Mn3Al4Si2C2 in C2/c
functional: r²SCAN
enthalpy of formation: -0.1 eV per atom